DFT results

1. Al2CuAg in R3m: SevenNet-0 (machine-learned potential) Hill-averaged shear modulus GH 30.49 GPa, E_VRH 83.55 GPa, elastic tensor component C11 136.2 GPa, elastic tensor component C12 86.08 GPa, elastic tensor component C13 86.01 GPa, elastic tensor component C33 187.9 GPa
2. KYCdAs2 in Cmc21: PET-MAD-S 1.6 (machine-learned potential) Hill-averaged shear modulus GH 24.37 GPa, E_VRH 62.43 GPa, ω_max(Γ) of the simulation cell 215.9 cm-1
3. SnHfSi2O8 in I-4: MACE-MPA-0 (machine-learned potential) Hill-averaged shear modulus GH 82.88 GPa, E_VRH 220.3 GPa, elastic tensor component C11 413.3 GPa, elastic tensor component C12 184.3 GPa, elastic tensor component C13 139.6 GPa, elastic tensor component C33 255.4 GPa
4. TiTaNbAl9 in Cm: PET-OMAD-S (machine-learned potential) Hill-averaged shear modulus GH 86.95 GPa, E_VRH 207.5 GPa, ω_max(Γ) of the simulation cell 343.9 cm-1, ΔE_mix vs. C2/m TiNb2Al9 and C2/m TiTa2Al9 -0.248 meV atom⁻¹, Poisson's ratio (Hill) 0.193, polycrystalline P-wave velocity 6.759 km/s
5. Ag in Fm-3m: PET-OMAD-S (machine-learned potential) Hill-averaged shear modulus GH 40.62 GPa, E_VRH 108.8 GPa, elastic tensor component C11 148.2 GPa, elastic tensor component C12 94.59 GPa, elastic tensor component C44 53.70 GPa, Poisson's ratio (Hill) 0.339 [observed: shear modulus = 30.3 GPa (293 K, isotropic aggregate), Young's modulus = 78 GPa, C11 = 124 GPa (fcc, 298 K), C12 = 91.5 GPa (single crystal, 293 K, ultrasonic), C44 = 46.1 GPa (fcc, 298 K), Poisson's ratio = 0.37 (fcc, 298 K)]
6. GeAs in P4/mmm: MACE-MPA-0 (machine-learned potential) Hill-averaged shear modulus GH 42.15 GPa, E_VRH 105.6 GPa, enthalpy of mixing ΔH_mix with respect to pure Pm-3m germanium and Pm-3m arsenic -58.57 meV atom⁻¹
7. Sb4SeSTe4 in Pm: PET-MAD-S 1.6 (machine-learned potential) Hill-averaged shear modulus GH 11.87 GPa, E_VRH 29.62 GPa, ω_max(Γ) of the simulation cell 240.6 cm-1, ΔE_mix vs. P21/m Sb2SeTe2 and P21/m Sb2STe2 1.039 meV atom⁻¹, Poisson's ratio (Hill) 0.247, polycrystalline P-wave velocity 2.490 km/s
8. In2Ga4P5As in Pm: PET-OMAD-S (machine-learned potential) Hill-averaged shear modulus GH 36.21 GPa, E_VRH 92.76 GPa
9. ZnLi2Si3 in P3m1: PET-OMat-S (machine-learned potential) Hill-averaged shear modulus GH 42.18 GPa, E_VRH 104.4 GPa, elastic tensor component C11 131.4 GPa, elastic tensor component C12 60.73 GPa, elastic tensor component C13 23.93 GPa, elastic tensor component C33 122.7 GPa
10. In2TeSe in Pmn2_1: MACE-MPA-0+D3(BJ) (machine-learned potential) Hill-averaged shear modulus GH 12.46 GPa, E_VRH 31.86 GPa, Poisson's ratio (Hill) 0.278
11. InCuTe2 in P3m1: PET-MAD-S 1.6 (machine-learned potential) Hill-averaged shear modulus GH 17.17 GPa, E_VRH 45.73 GPa, elastic tensor component C11 72.23 GPa, elastic tensor component C12 35.90 GPa, elastic tensor component C13 25.20 GPa, elastic tensor component C33 90.65 GPa [observed: InCuTe2 (chalcopyrite, I-42d): Young's modulus = 64 GPa (ultrasound)]
12. Zn2Hg5CdS4Se4 in Amm2: Stillinger-Weber (force field) Hill-averaged shear modulus GH 25.71 GPa, E_VRH 68.07 GPa, ω_max(Γ) of the simulation cell 416.6 cm-1, ΔE_mix vs. Pmm2 Cd3ZnS2Se2 and Pmm2 Hg3ZnS2Se2 -0.360 meV atom⁻¹, Poisson's ratio (Hill) 0.324, polycrystalline P-wave velocity 3.760 km/s
13. MoWTeSSe2 in Pm: PET-OMAD-S+D3(BJ) (machine-learned potential) Hill-averaged shear modulus GH 48.70 GPa, E_VRH 119.5 GPa, ω_max(Γ) of the simulation cell 404.7 cm-1, ΔE_mix vs. Pm WMoS2Se2 and Pm WMoTe2Se2 5.975 meV atom⁻¹, Poisson's ratio (Hill) 0.227
14. Pd3PtSi2Ge2 in Cmc2_1: PET-OMat-S (machine-learned potential) Hill-averaged shear modulus GH 50.86 GPa, E_VRH 135.8 GPa, ω_max(Γ) of the simulation cell 340.7 cm-1, ΔE_mix vs. Cmc21 PtPd3Si4 and Cmc21 PtPd3Ge4 11.46 meV atom⁻¹, Poisson's ratio (Hill) 0.335, polycrystalline P-wave velocity 4.692 km/s
15. PbSnGe6Te8 in Cm: PET-OMat-S (machine-learned potential) Hill-averaged shear modulus GH 17.75 GPa, E_VRH 44.65 GPa, ω_max(Γ) of the simulation cell 170.0 cm-1, ΔE_mix vs. Cm SnGe3Te4 and Cm PbGe3Te4 0.440 meV atom⁻¹, Poisson's ratio (Hill) 0.258, polycrystalline P-wave velocity 2.971 km/s
16. TiVCo2Si2 in Pmn21: MACE-MPA-0 (machine-learned potential) Hill-averaged shear modulus GH 88.11 GPa, E_VRH 229.2 GPa